{"formula": "α-alumina", "sg": "R-3c", "case": "zirconium on the aluminum site, charge -1, spin 1, about C3 symmetry, nucleus: Al with 6 O at 1.84 to 1.97 Å, 4.76 Å from the atom with the most spin, mean of 3 alike", "xc": "PBEsol on HSE06 geometries", "remark": "the isotropic part lacks core polarization", "isotropic hyperfine parameter a for ²⁷Al [MHz]": 5.70, "axial part b of the aluminum-27 hyperfine interaction (A∥ = A_iso + 2b) [MHz]": 0.26}
{"formula": "AlN (aluminum nitride)", "case": "boron on the aluminum site, charge +1, spin 1/2, about Cs symmetry, nucleus: Al with 4 N at 1.88 to 1.90 Å, 4.62 Å from the atom with the most spin, mean of 2 alike", "xc": "DD-PBE0 on HSE06 geometries", "remark": "the isotropic part lacks core polarization", "isotropic hyperfine parameter a for ²⁷Al [MHz]": 3.63, "axial part b of the aluminum-27 hyperfine interaction (A∥ = A_iso + 2b) [MHz]": 1.12}
{"formula": "tetragonal SrTiO3", "sg": "I4/mcm", "case": "Al on Ti's site, charge +1, spin 1, about C1 symmetry, nucleus: Al with 6 O at 1.87 to 1.94 Å, part of the defect, 1.94 Å from the atom with the most spin", "xc": "HSE06", "remark": "some of the distortion may be the host's own; the isotropic part lacks core polarization", "isotropic hyperfine parameter a for ²⁷Al [MHz]": -18.2, "axial part b of the aluminum-27 hyperfine interaction (A∥ = A_iso + 2b) [MHz]": -0.32}
{"formula": "diamond cubic Si", "sg": "Fd-3m", "case": "Al on Si's site next to S on Si's site, charge 0, spin 1/2, about Cs symmetry, nucleus: Al with 3 Si at 2.41 to 2.42 Å and 1 S at 2.43 Å, part of the defect, 4.07 Å from the atom with the most spin", "xc": "PBEsol on HSE06 geometries", "remark": "the isotropic part lacks core polarization", "isotropic hyperfine parameter a for ²⁷Al [MHz]": 2.03, "axial part b of the aluminum-27 hyperfine interaction (A∥ = A_iso + 2b) [MHz]": 1.39}
{"formula": "InGaZnO4 (IGZO)", "sg": "P2/m", "case": "defect pair of aluminum on the gallium site and nitrogen on the oxygen site, Ga and Zn ordered in rows, charge +2, spin 1/2, on the O site with 2 Ga and 2 Zn at a mean 1.99 Å, about Cs symmetry, nucleus: Al with 4 O at 1.76 to 2.04 Å and 1 N at 1.85 Å, part of the defect, 1.85 Å from the atom with the most spin", "xc": "HSE06", "remark": "the isotropic part lacks core polarization", "isotropic hyperfine parameter a for ²⁷Al [MHz]": -15.0, "axial part b of the aluminum-27 hyperfine interaction (A∥ = A_iso + 2b) [MHz]": 0.90}
{"formula": "ordered Hf0.5Zr0.5O2", "sg": "Pc", "case": "aluminum on the zirconium site, polar orthorhombic phase, Hf and Zr in alternate (001) planes, charge +1, spin 1, about C1 symmetry, nucleus: Al with 6 O at 1.90 to 2.03 Å, part of the defect, 1.95 Å from the atom with the most spin", "xc": "DD-PBE0 on HSE06 geometries", "remark": "a lower, rearranged state exists; the isotropic part lacks core polarization", "isotropic hyperfine parameter a for ²⁷Al [MHz]": -20.2, "axial part b of the aluminum-27 hyperfine interaction (A∥ = A_iso + 2b) [MHz]": -0.42}
{"formula": "Si2N2O (disilicon dinitride oxide)", "sg": "Cmc21", "case": "defect pair of aluminum on the silicon site and a vacant nitrogen site, charge +1, spin 1/2, about C1 symmetry, nucleus: Al with 1 O at 1.67 Å and 2 N at 1.78 Å, part of the defect, 3.67 Å from the atom with the most spin", "xc": "PBEsol on HSE06 geometries", "remark": "this charge is never the stable one; not fully relaxed; the isotropic part lacks core polarization", "isotropic hyperfine parameter a for ²⁷Al [MHz]": -1.29, "axial part b of the aluminum-27 hyperfine interaction (A∥ = A_iso + 2b) [MHz]": 0.44}
{"formula": "alpha-quartz SiO2", "sg": "P3221", "case": "Al on Si's site, charge +1, spin 1, about C2 symmetry, nucleus: Al with 4 O at 1.67 to 1.80 Å, part of the defect, 1.8 Å from the atom with the most spin", "xc": "PBEsol on HSE06 geometries", "remark": "HSE06, which gave the structure, may spread the hole too far; the isotropic part lacks core polarization", "isotropic hyperfine parameter a for ²⁷Al [MHz]": -16.8, "axial part b of the aluminum-27 hyperfine interaction (A∥ = A_iso + 2b) [MHz]": -0.17}